Computed values

zinc-blende CdTe was studied in CHGNet 0.3.0+D3(BJ) (machine-learned potential), where its Hill shear modulus equals 1.83 GPa, its Hill Young's modulus EH equals 5.38 GPa, its elastic modulus C11 equals 33.06 GPa, its elastic modulus C12 equals 31.27 GPa, its elastic modulus C44 equals 2.94 GPa and its polycrystalline Poisson's ratio ν (Hill average) equals 0.472. When it is measured, the shear modulus is 14.2 GPa, the Young's modulus is 35.9 GPa (ceramic, 298 K, hot pressed), the C11 is 53.3 GPa (single crystal, 293 K, ultrasonic), the C12 is 36.8 GPa (298 K), the C44 is 20.4 GPa (cubic) and the Poisson's ratio is 0.41 (zincblende).